First-principles data

## a regular Ge-Ge bond with added 2 H near the interface of nitrided GeO2 on Ge(001), 1.1 Å into the Ge from interface 2
DFT-r2SCAN results
remark: one site in one model; one charge is only metastable; the same calculation in HSE06 missed its lab check
transition level above valence band of Ge (+1/0): -0.42 eV

## near-interface H interstitial in Al$_{2}$O$_{3}$/Ge(001), 0.5 Å into the amorphous Al2O3 from interface 2, the lower (001) face of Ge against Al2O3, bonded to 1 O at charge +1, bonded to 1 O at charge -1
HISS results
remark: one site in one model; the H stays a proton, with its electrons on the stack's own atoms; not converged with the cell's size; the same calculation in HSE06 missed its lab check
transition level above valence band of Ge (+1/-1): 0.89 eV